Simulation summary

| Compound | Symmetry | Case | Method | Remark | Result |
|---|---|---|---|---|---|
| tetragonal GaCuPt₂Sr (100) surface | I4̄m2 | 8.3 Å film | PBEsol+SOC | - | specific surface energy 1.17 J/m2 |
| hexagonal In₂Pd₄ZrHf | P6̄m2 | neutral Zr self-interstitial, 32-atom cell, from the pure elements | r2SCAN+SOC | doubtful: it includes the strain energy of another functional's geometry | E_f 0.90 eV |